Relaxed structures from a DFT study of Si2Cl6 adsorbed on Ni-terminated δ-Ni2Si(100) (axes b < a < c) precovered with 3.8 Cl per nm²

They can include metastable forms and reference structures, such as a clean host or a free molecule. Learned potentials proposed many of the starting structures, and made any amorphous part.

A slab (Cl10Ni48Si26), relaxed in rev-vdW-DF2 with the first 32 atoms held:
84
Lattice="10.2355 0 0 -0.551 10.2207 0 0 0 27.5" pbc="T T F"
Ni 0.311 1.679 6
Ni 7.85 4.234 6
Ni 5.154 6.789 6
Ni 2.457 9.344 6
Ni 4.737 0.949 6.646
Ni 2.041 3.504 6.646
Ni 9.58 6.059 6.646
Ni 6.883 8.614 6.646
Si 9.008 0.055 6.872
Si 6.311 2.61 6.872
Si 3.615 5.165 6.872
Si 0.918 7.72 6.872
Si 2.542 1.332 7.232
Si -0.155 3.887 7.232
Si 7.384 6.443 7.232
Si 4.687 8.998 7.232
Ni 8.507 2.226 7.459
Ni 5.81 4.782 7.459
Ni 3.114 7.337 7.459
Ni 0.417 9.892 7.459
Ni 6.777 0.401 8.104
Ni 4.081 2.956 8.104
Ni 1.384 5.511 8.104
Ni 8.923 8.067 8.104
Ni 0.762 2.154 8.508
Ni 8.3 4.709 8.508
Ni 5.604 7.264 8.508
Ni 2.907 9.819 8.508
Ni 9.268 0.329 9.154
Ni 6.571 2.884 9.154
Ni 3.874 5.439 9.154
Ni 1.178 7.994 9.154
Si 4.997 1.214 9.292
Si 2.293 3.77 9.29
Si 9.83 6.332 9.294
Si 7.138 8.884 9.329
Si 8.748 2.463 9.774
Si 6.056 5.034 9.769
Si 3.35 7.596 9.77
Si 0.642 10.145 9.774
Ni 2.791 1.593 9.888
Ni 0.093 4.149 9.888
Ni 7.619 6.691 9.902
Ni 4.922 9.245 9.901
Ni 7.193 0.787 10.556
Ni 4.548 3.42 10.593
Ni 1.819 5.999 10.593
Ni 9.286 8.505 10.555
Ni 0.408 1.78 11.057
Ni 7.858 4.268 11.066
Ni 5.134 6.772 11.059
Ni 2.494 9.356 11.068
Ni 4.68 0.965 11.52
Ni 2.064 3.523 11.531
Ni 9.595 5.998 11.523
Ni 6.826 8.555 11.567
Si 6.291 2.553 12.009
Si 3.602 5.149 11.95
Si 0.858 7.693 12.003
Si 2.511 1.322 12.24
Ni 8.505 2.161 12.158
Si -0.163 3.848 12.238
Si 7.39 6.407 12.207
Si 4.648 8.996 12.205
Ni 0.355 9.888 12.159
Si 8.346 10.158 12.245
Ni 5.811 4.771 12.491
Ni 3.093 7.331 12.486
Ni 6.705 0.392 12.926
Ni 8.924 7.997 12.925
Ni 4.107 2.995 13.048
Ni 1.41 5.513 13.044
Cl 2.88 1.648 14.441
Cl 0.142 4.171 14.447
Cl 5.326 4.214 14.616
Cl 2.504 6.814 14.602
Cl 6.346 0.754 15.179
Cl 9.276 7.587 15.173
Cl 5.567 7.625 15.681
Cl 10.121 0.696 15.758
Si 8.712 9.188 16.397
Si 6.369 9.352 16.373
Cl 5.684 9.785 18.249
Cl 9.364 8.705 18.272

A slab (Cl10Ni48Si26), relaxed in rev-vdW-DF2 with the first 32 atoms held:
84
Lattice="10.2355 0 0 -0.551 10.2207 0 0 0 27.5" pbc="T T F"
Ni 0.311 1.679 6
Ni 7.85 4.234 6
Ni 5.154 6.789 6
Ni 2.457 9.344 6
Ni 4.737 0.949 6.646
Ni 2.041 3.504 6.646
Ni 9.58 6.059 6.646
Ni 6.883 8.614 6.646
Si 9.008 0.055 6.872
Si 6.311 2.61 6.872
Si 3.615 5.165 6.872
Si 0.918 7.72 6.872
Si 2.542 1.332 7.232
Si -0.155 3.887 7.232
Si 7.384 6.443 7.232
Si 4.687 8.998 7.232
Ni 8.507 2.226 7.459
Ni 5.81 4.782 7.459
Ni 3.114 7.337 7.459
Ni 0.417 9.892 7.459
Ni 6.777 0.401 8.104
Ni 4.081 2.956 8.104
Ni 1.384 5.511 8.104
Ni 8.923 8.067 8.104
Ni 0.762 2.154 8.508
Ni 8.3 4.709 8.508
Ni 5.604 7.264 8.508
Ni 2.907 9.819 8.508
Ni 9.268 0.329 9.154
Ni 6.571 2.884 9.154
Ni 3.874 5.439 9.154
Ni 1.178 7.994 9.154
Si 4.99 1.222 9.316
Si 2.303 3.779 9.333
Si 9.839 6.327 9.306
Si 7.133 8.88 9.314
Si 8.754 2.488 9.774
Si 6.033 5.032 9.793
Si 3.351 7.573 9.796
Si 0.666 10.152 9.774
Ni 2.786 1.591 9.913
Ni 0.094 4.147 9.905
Ni 7.628 6.697 9.899
Ni 4.926 9.255 9.905
Ni 7.209 0.875 10.547
Ni 4.479 3.428 10.592
Ni 1.834 5.936 10.595
Ni 9.375 8.525 10.552
Ni 7.878 4.247 11.027
Ni 5.24 6.882 10.997
Ni 2.464 9.367 11.034
Ni 0.293 1.66 11.071
Ni 9.525 6.052 11.545
Ni 4.726 0.887 11.56
Ni 1.984 3.443 11.564
Ni 6.887 8.619 11.583
Si 8.987 0.032 11.957
Si 6.23 2.574 12.002
Si 0.889 7.644 12.013
Si 2.544 1.298 12.234
Si -0.199 3.88 12.216
Si 3.497 5.041 12.223
Ni 5.757 4.783 12.271
Si 7.404 6.498 12.271
Ni 3.116 7.277 12.282
Si 4.734 9.004 12.287
Ni 8.473 2.232 12.441
Ni 0.429 9.873 12.453
Ni 6.805 0.428 12.962
Ni 4.052 2.893 12.96
Ni 1.308 5.47 12.95
Ni 8.962 8.109 12.972
Cl 6.747 5.651 14.222
Cl 3.952 8.247 14.25
Cl 7.787 1.601 14.566
Cl -0.16 9.187 14.581
Cl 4.467 2.572 15.238
Cl 1.006 5.775 15.218
Cl 0.609 2.404 15.542
Si 1.358 4.079 16.4
Si 3.653 3.776 16.745
Cl 4.584 5.583 16.833
Cl 0.452 4.469 18.191
Cl 3.939 2.733 18.48

A slab (Cl10Ni48Si26), relaxed in rev-vdW-DF2 with the first 32 atoms held:
84
Lattice="10.2355 0 0 -0.551 10.2207 0 0 0 27.5" pbc="T T F"
Ni 0.311 1.679 6
Ni 7.85 4.234 6
Ni 5.154 6.789 6
Ni 2.457 9.344 6
Ni 4.737 0.949 6.646
Ni 2.041 3.504 6.646
Ni 9.58 6.059 6.646
Ni 6.883 8.614 6.646
Si 9.008 0.055 6.872
Si 6.311 2.61 6.872
Si 3.615 5.165 6.872
Si 0.918 7.72 6.872
Si 2.542 1.332 7.232
Si -0.155 3.887 7.232
Si 7.384 6.443 7.232
Si 4.687 8.998 7.232
Ni 8.507 2.226 7.459
Ni 5.81 4.782 7.459
Ni 3.114 7.337 7.459
Ni 0.417 9.892 7.459
Ni 6.777 0.401 8.104
Ni 4.081 2.956 8.104
Ni 1.384 5.511 8.104
Ni 8.923 8.067 8.104
Ni 0.762 2.154 8.508
Ni 8.3 4.709 8.508
Ni 5.604 7.264 8.508
Ni 2.907 9.819 8.508
Ni 9.268 0.329 9.154
Ni 6.571 2.884 9.154
Ni 3.874 5.439 9.154
Ni 1.178 7.994 9.154
Si 4.99 1.215 9.292
Si 2.288 3.777 9.302
Si 9.832 6.325 9.326
Si 7.143 8.876 9.302
Si 8.75 2.481 9.767
Si 6.051 5.038 9.767
Si 3.351 7.593 9.765
Si 0.66 10.143 9.765
Ni 2.79 1.6 9.895
Ni 0.076 4.135 9.916
Ni 7.618 6.687 9.916
Ni 4.942 9.26 9.895
Ni 1.762 5.944 10.537
Ni 9.334 8.467 10.537
Ni 7.245 0.865 10.599
Ni 4.518 3.448 10.599
Ni 0.311 1.735 11.069
Ni 7.832 4.215 11.063
Ni 5.21 6.792 11.069
Ni 2.555 9.447 11.053
Ni 4.759 0.971 11.534
Ni 2.051 3.46 11.538
Ni 6.839 8.623 11.538
Ni 9.523 5.999 11.565
Si 8.982 0.004 12.009
Si 6.296 2.594 11.956
Si 3.565 5.137 12.008
Ni 3.075 7.333 12.136
Si 0.837 7.635 12.094
Ni 0.416 9.854 12.136
Si 2.534 1.307 12.247
Si -0.144 3.867 12.248
Si 7.363 6.453 12.248
Si 4.663 8.989 12.247
Ni 8.503 2.217 12.506
Ni 5.801 4.777 12.506
Ni 1.39 5.495 12.916
Ni 8.906 8.072 12.916
Ni 4.093 2.968 13.05
Ni 6.789 0.414 13.05
Cl 2.821 1.625 14.452
Cl 4.965 9.292 14.452
Cl 7.965 1.619 14.614
Cl 5.229 4.211 14.614
Cl 1.913 5.923 15.141
Cl 9.302 8.62 15.141
Cl 9.927 3.668 16.207
Cl 7.17 6.278 16.201
Si 0.453 5.508 16.588
Si 8.965 7.14 16.587
Cl 1.422 5.554 18.388
Cl 8.954 8.109 18.387

A slab (Cl10Ni48Si26), relaxed in rev-vdW-DF2 with the first 32 atoms held:
84
Lattice="10.2355 0 0 -0.551 10.2207 0 0 0 27.5" pbc="T T F"
Ni 0.311 1.679 6
Ni 7.85 4.234 6
Ni 5.154 6.789 6
Ni 2.457 9.344 6
Ni 4.737 0.949 6.646
Ni 2.041 3.504 6.646
Ni 9.58 6.059 6.646
Ni 6.883 8.614 6.646
Si 9.008 0.055 6.872
Si 6.311 2.61 6.872
Si 3.615 5.165 6.872
Si 0.918 7.72 6.872
Si 2.542 1.332 7.232
Si -0.155 3.887 7.232
Si 7.384 6.443 7.232
Si 4.687 8.998 7.232
Ni 8.507 2.226 7.459
Ni 5.81 4.782 7.459
Ni 3.114 7.337 7.459
Ni 0.417 9.892 7.459
Ni 6.777 0.401 8.104
Ni 4.081 2.956 8.104
Ni 1.384 5.511 8.104
Ni 8.923 8.067 8.104
Ni 0.762 2.154 8.508
Ni 8.3 4.709 8.508
Ni 5.604 7.264 8.508
Ni 2.907 9.819 8.508
Ni 9.268 0.329 9.154
Ni 6.571 2.884 9.154
Ni 3.874 5.439 9.154
Ni 1.178 7.994 9.154
Si 4.987 1.228 9.316
Si 2.292 3.77 9.329
Si 9.845 6.323 9.317
Si 7.144 8.889 9.299
Si 8.728 2.453 9.791
Si 6.044 5.021 9.788
Si 3.341 7.583 9.788
Si 0.632 10.125 9.791
Ni 2.768 1.575 9.917
Ni 0.075 4.126 9.917
Ni 7.633 6.698 9.876
Ni 4.929 9.26 9.875
Ni 7.178 0.847 10.613
Ni 4.473 3.401 10.568
Ni 1.807 5.926 10.568
Ni 9.347 8.491 10.613
Ni 0.365 1.735 10.993
Ni 7.911 4.256 11.028
Ni 2.476 9.406 11.028
Ni 5.185 6.822 11.052
Ni 4.686 0.931 11.549
Ni 9.564 6.006 11.549
Ni 6.845 8.573 11.513
Ni 2.006 3.467 11.579
Si 6.24 2.532 12.134
Si 3.576 5.124 12.143
Si 0.844 7.645 12.135
Si 8.339 10.151 12.147
Ni 5.819 4.76 12.232
Si 7.388 6.413 12.168
Ni 3.092 7.344 12.232
Si 4.658 9 12.168
Si 2.538 1.361 12.31
Ni 8.479 2.153 12.268
Si -0.125 3.885 12.31
Ni 0.345 9.86 12.268
Ni 4.091 2.983 12.934
Ni 1.411 5.523 12.934
Ni 6.695 0.331 13.011
Ni 8.857 7.981 13.011
Cl 1.738 0.488 14.228
Cl 9.282 3.038 14.228
Cl 6.499 0.23 15.117
Cl 8.769 7.777 15.117
Cl 3.975 2.776 15.209
Cl 1.216 5.393 15.21
Cl 6.334 5.215 15.378
Cl 3.528 7.876 15.378
Si 4.625 4.498 16.217
Si 2.903 6.131 16.217
Cl 4.979 3.897 18.132
Cl 2.285 6.452 18.133

A slab (Cl10Ni48Si26), relaxed in rev-vdW-DF2 with the first 32 atoms held:
84
Lattice="10.2355 0 0 -0.551 10.2207 0 0 0 27.5" pbc="T T F"
Ni 0.311 1.679 6
Ni 7.85 4.234 6
Ni 5.154 6.789 6
Ni 2.457 9.344 6
Ni 4.737 0.949 6.646
Ni 2.041 3.504 6.646
Ni 9.58 6.059 6.646
Ni 6.883 8.614 6.646
Si 9.008 0.055 6.872
Si 6.311 2.61 6.872
Si 3.615 5.165 6.872
Si 0.918 7.72 6.872
Si 2.542 1.332 7.232
Si -0.155 3.887 7.232
Si 7.384 6.443 7.232
Si 4.687 8.998 7.232
Ni 8.507 2.226 7.459
Ni 5.81 4.782 7.459
Ni 3.114 7.337 7.459
Ni 0.417 9.892 7.459
Ni 6.777 0.401 8.104
Ni 4.081 2.956 8.104
Ni 1.384 5.511 8.104
Ni 8.923 8.067 8.104
Ni 0.762 2.154 8.508
Ni 8.3 4.709 8.508
Ni 5.604 7.264 8.508
Ni 2.907 9.819 8.508
Ni 9.268 0.329 9.154
Ni 6.571 2.884 9.154
Ni 3.874 5.439 9.154
Ni 1.178 7.994 9.154
Si 4.992 1.221 9.303
Si 2.289 3.776 9.313
Si 9.839 6.324 9.31
Si 7.146 8.888 9.315
Si 8.74 2.451 9.793
Si 6.047 5.03 9.759
Si 3.346 7.598 9.78
Si 0.634 10.132 9.782
Ni 2.786 1.594 9.893
Ni 0.074 4.125 9.919
Ni 7.622 6.689 9.872
Ni 4.933 9.26 9.895
Ni 1.774 5.959 10.55
Ni 7.222 0.807 10.609
Ni 4.521 3.452 10.603
Ni 9.321 8.46 10.569
Ni 0.388 1.762 11.033
Ni 7.839 4.249 11.022
Ni 5.191 6.759 11.055
Ni 2.489 9.436 11.063
Ni 4.686 0.984 11.536
Ni 9.554 5.976 11.539
Ni 6.834 8.559 11.537
Ni 2.075 3.48 11.561
Si 6.278 2.551 11.996
Si 3.582 5.155 12.05
Si 7.368 6.385 12.156
Ni 3.097 7.36 12.192
Si 0.844 7.666 12.158
Si 4.661 9.019 12.192
Ni 0.344 9.866 12.179
Si 8.344 10.137 12.232
Si 2.488 1.317 12.263
Ni 8.491 2.158 12.261
Si -0.093 3.881 12.305
Ni 5.817 4.756 12.5
Ni 1.419 5.537 12.905
Ni 8.884 7.964 12.937
Ni 6.689 0.363 13.004
Ni 4.133 3.003 13.078
Cl 9.284 3.075 14.227
Cl 2.83 1.736 14.439
Cl 5.346 4.25 14.627
Cl 6.631 0.234 15.124
Cl 8.612 7.25 15.144
Cl 1.355 5.42 15.201
Cl 2.989 8.773 15.721
Si 0.088 6.742 16.242
Cl 0.564 0.052 16.372
Si 1.258 8.711 16.788
Cl 9.659 5.71 17.868
Cl 1.681 8.666 18.786

A slab (Cl10Ni48Si26), relaxed in rev-vdW-DF2 with the first 32 atoms held:
84
Lattice="10.2355 0 0 -0.551 10.2207 0 0 0 27.5" pbc="T T F"
Ni 0.311 1.679 6
Ni 7.85 4.234 6
Ni 5.154 6.789 6
Ni 2.457 9.344 6
Ni 4.737 0.949 6.646
Ni 2.041 3.504 6.646
Ni 9.58 6.059 6.646
Ni 6.883 8.614 6.646
Si 9.008 0.055 6.872
Si 6.311 2.61 6.872
Si 3.615 5.165 6.872
Si 0.918 7.72 6.872
Si 2.542 1.332 7.232
Si -0.155 3.887 7.232
Si 7.384 6.443 7.232
Si 4.687 8.998 7.232
Ni 8.507 2.226 7.459
Ni 5.81 4.782 7.459
Ni 3.114 7.337 7.459
Ni 0.417 9.892 7.459
Ni 6.777 0.401 8.104
Ni 4.081 2.956 8.104
Ni 1.384 5.511 8.104
Ni 8.923 8.067 8.104
Ni 0.762 2.154 8.508
Ni 8.3 4.709 8.508
Ni 5.604 7.264 8.508
Ni 2.907 9.819 8.508
Ni 9.268 0.329 9.154
Ni 6.571 2.884 9.154
Ni 3.874 5.439 9.154
Ni 1.178 7.994 9.154
Si 4.99 1.214 9.306
Si 2.294 3.769 9.299
Si 9.831 6.326 9.299
Si 7.135 8.88 9.305
Si 8.76 2.494 9.771
Si 6.064 5.051 9.763
Si 3.367 7.604 9.768
Si 0.672 10.16 9.762
Ni 2.788 1.591 9.919
Ni 0.091 4.147 9.908
Ni 7.629 6.702 9.919
Ni 4.931 9.255 9.92
Ni 7.224 0.873 10.542
Ni 4.53 3.432 10.545
Ni 1.832 5.985 10.547
Ni 9.374 8.541 10.545
Ni 0.303 1.659 11.082
Ni 7.832 4.225 11.082
Ni 5.137 6.769 11.083
Ni 2.437 9.327 11.083
Ni 4.7 0.911 11.543
Ni 2.007 3.471 11.534
Ni 9.548 6.025 11.534
Ni 6.848 8.575 11.542
Si 6.252 2.551 11.951
Si 3.56 5.105 11.956
Si 0.861 7.663 11.957
Si 8.402 10.213 11.951
Si -0.172 3.87 12.237
Si 2.526 1.318 12.255
Si 7.371 6.426 12.254
Si 4.673 8.982 12.256
Ni 8.482 2.2 12.452
Ni 5.788 4.757 12.485
Ni 3.091 7.312 12.476
Ni 0.393 9.869 12.487
Ni 6.756 0.379 12.94
Ni 4.061 2.936 12.944
Ni 1.364 5.49 12.945
Ni 8.904 8.046 12.945
Cl 7.837 1.515 14.53
Cl 2.432 6.62 14.546
Cl 5.126 4.059 14.553
Cl -0.269 9.171 14.554
Cl 1.086 2.789 15.547
Cl 8.871 5.078 15.538
Si -0.132 3.947 16.736
Cl 9.28 0.606 17.846
Cl 6.82 2.88 17.815
Cl 1.044 5.213 17.83
Si 8.81 2.571 18.164
Cl 9.233 3.058 20.108

A slab (Cl4Ni48Si24), relaxed in rev-vdW-DF2 with the first 32 atoms held:
76
Lattice="10.2355 0 0 -0.551 10.2207 0 0 0 27.5" pbc="T T F"
Ni 0.311 1.679 6
Ni 7.85 4.234 6
Ni 5.154 6.789 6
Ni 2.457 9.344 6
Ni 4.737 0.949 6.646
Ni 2.041 3.504 6.646
Ni 9.58 6.059 6.646
Ni 6.883 8.614 6.646
Si 9.008 0.055 6.872
Si 6.311 2.61 6.872
Si 3.615 5.165 6.872
Si 0.918 7.72 6.872
Si 2.542 1.332 7.232
Si -0.155 3.887 7.232
Si 7.384 6.443 7.232
Si 4.687 8.998 7.232
Ni 8.507 2.226 7.459
Ni 5.81 4.782 7.459
Ni 3.114 7.337 7.459
Ni 0.417 9.892 7.459
Ni 6.777 0.401 8.104
Ni 4.081 2.956 8.104
Ni 1.384 5.511 8.104
Ni 8.923 8.067 8.104
Ni 0.762 2.154 8.508
Ni 8.3 4.709 8.508
Ni 5.604 7.264 8.508
Ni 2.907 9.819 8.508
Ni 9.268 0.329 9.154
Ni 6.571 2.884 9.154
Ni 3.874 5.439 9.154
Ni 1.178 7.994 9.154
Si 5.001 1.213 9.311
Si 2.294 3.771 9.292
Si 9.829 6.337 9.312
Si 7.138 8.883 9.348
Si 8.75 2.467 9.776
Si 6.056 5.031 9.772
Si 3.349 7.596 9.772
Si 0.644 10.148 9.776
Ni 2.792 1.593 9.895
Ni 0.092 4.151 9.895
Ni 7.618 6.688 9.918
Ni 4.92 9.244 9.918
Ni 7.205 0.803 10.517
Ni 9.301 8.515 10.517
Ni 4.558 3.409 10.601
Ni 1.811 6.012 10.601
Ni 5.133 6.768 11.046
Ni 0.404 1.776 11.062
Ni 7.848 4.26 11.073
Ni 2.483 9.343 11.073
Ni 4.663 0.959 11.541
Ni 2.059 3.523 11.53
Ni 9.594 5.985 11.542
Ni 6.82 8.548 11.584
Si 3.595 5.144 11.938
Si 6.277 2.541 12.063
Si 0.851 7.682 12.064
Ni 8.494 2.149 12.165
Si 7.385 6.392 12.235
Si 4.637 8.995 12.235
Ni 0.34 9.874 12.165
Si 2.491 1.318 12.252
Si -0.165 3.836 12.252
Si 8.341 10.153 12.298
Ni 5.796 4.768 12.493
Ni 3.101 7.321 12.492
Ni 6.697 0.381 12.855
Ni 8.908 7.986 12.855
Ni 4.094 2.983 13.061
Ni 1.412 5.524 13.061
Cl 2.797 1.651 14.433
Cl 0.151 4.159 14.434
Cl 5.275 4.234 14.6
Cl 2.598 6.772 14.6
